{"compound": "adsorbate-free Ru(0001)", "system": "surface Ru atom (bonded to 9 Ru, and to F of the adsorbate; level with the adsorbate-free surface's top heavy atom; one of 9 alike) beside reacted ClF3 (split into Cl (on Ru) and 3 × F (on Ru)), areal coverage of 0.99 per square nanometer", "method": "r2SCAN on r2SCAN+rVV10 geometries", "remark": "other products may be lower", "Bader charge on Ru in the ground state [e]": 0.17, "atoms-in-molecules (AIM) charge on Ru with the core vacancy present and its charge counted [e]": -0.12, "full span of initial-state Ru 3d5/2 XPS shifts within the set of like atoms (highest − lowest) [eV]": 0.07}